DFT results

amorphous SiO2 with 4.1 OH per nm², band of the bend of OH bonded to Si (mixed with the Si-O stretch of OH bonded to Si; motion of the slab's own bonds; one mode per cell) at the reacting site after the step O-H* + Si(nPr)Cl3 → O-Si(nPr)Cl2* + HCl, 1.5 nm² cell
functional: PBEsol
remark: not checked against measurements; one small patch, and a learned potential made the glass; the product may have lower forms
integrated IR absorption intensity per cell, polarised along the surface normal: 1.2 km/mol

bare Si(001)-2×1, band of the Ge-H stretch of GeH bonded to three Si (one mode per cell) at the reacting site after the step AsH3(g) → AsH2* + H* (at the two atoms of one dimer (bare Si and bare Ge)), supercell cross-section 2.4 nm²
functional: PBEsol
remark: not checked against measurements; the product may have lower forms; rough, from few k-points
in-plane infrared intensity I_x + I_y per cell: 38 km/mol